Within rev-vdW-DF2, gallium-site tin (12-fold site) in Zr₃IrGa₅ (P31m) (1 out of 15) is found to have a density of states within about 0.4 eV of the Fermi level of 0.481 states/eV per atom.
Within HISS, nitrogen-site boron (next to 3 Hf and 3 Zr) in Hf₃Zr₄TiN₈ (R3̄m) (1 out of 16) is found to have a density of states within about 0.4 eV of the Fermi level of 0.270 states/eV per atom.